DFT results

With r2SCAN meta-GGA, we obtain for Pt₃Co₃MoTi (P4̄m2) (-1.5% biaxial strain in the (001) plane) a magnetic moment per atom of 0.5 μ_B/atom.
With DFT (PBEsol), we obtain for ZnNi5 (P-62m) a magnetic moment per atom of 0.3 μ_B/atom.
With HSE12s, we obtain for MnFe (Cmmm) (-2.4% biaxial strain in the (010) plane) (remark: doubtful: the run may have ended in a false, metastable or unconverged electronic or spin state) a magnetic moment per atom of 2.7 μ_B/atom.
Calculations on Co₃Ru₇Mo₂ (Pm) with HSE06 hybrid DFT yield a magnetic moment per atom of 0.5 μ_B/atom.